Simulation summary

Within HISS, an N dangling bond bonded to two Si, close to the interface of Si₃N₄ on polar Al₀.₂₅Ga₀.₇₅N faces (2.7 Å into the amorphous Si3N4 from interface 1, the metal face, (0001), of Al0.25Ga0.75N against Si3N4, total charge +1, reaction: among the atoms of N-H + H on an anion, a step that breaks Al-H, N-H and N-H and forms H-H and N-H) (remark: one path at one site in one model; not checked against measurements) is found to have an initial-state energy relative to an isolated neutral dangling bond, gas-phase H₂ and a hole at the valence-band maximum of Al₀.₂₅Ga₀.₇₅N of -4.80 eV and an E_FS relative to isolated DB⁰ + H₂(g) + h⁺ at the Al₀.₂₅Ga₀.₇₅N VBM of -4.71 eV. Within ωB97M-V/C-PCM//B3LYP-D4, Si-Si bond oxidation by H₂O₂ with F⁻ ions in aqueous solution, SiH₂F-SiH₃ cluster model of silicon (3 additional explicit water molecules, 1 M preassociated etchant, stepwise oxidation) (remark: this method missed its lab check) is found to have an overall free-energy barrier ΔG‡ (25 °C, largest climb from the reactants or any earlier minimum, even an off-pathway one) of 50.2 kJ/mol and a log10 of the Eyring rate constant per bond (s⁻¹) at 25 °C and 1 M preassociated etchant of 4.0. Ca/Sn co-doped rocksalt AlN with 8.33% Ca and 8.33% Sn on the cation sites (relaxed lattice parameters and positions (zero stress), one Al₄₀Ca₄Sn₄N₄₈ SQS, no configurational averaging) was studied in DFT-LDA (remark: the same calculation in r2SCAN+rVV10 missed its lab check), where its energy referenced to the wurtzite polymorph equals 237.9 meV per formula unit. The band of the C-C stretch of CH3 bonded to C (mixed with the rock of CH3 bonded to C; skeletal bend at C bonded to three C and N; the highest in wavenumber of 3 such; 4 modes per cell) at the reacting site after the step O-H* + Mo(NtBu)2(NMe2)2 → O-Mo(NtBu)2(NMe2)* + HNMe2 on α-cristobalite SiO₂(101) with a single-silanol density of 4.9 nm⁻² (in-plane cell area of 1.6 nm²) was studied in r2SCAN+rVV10 (remark: the product may have lower forms), where its average length of the stretching bonds equals 1.531 angstrom, its longitudinal interatomic force constant (Cartesian IFC) of the bond equals 16.0 eV/Å² and its band composition (share of the assigned motion) equals 51 %.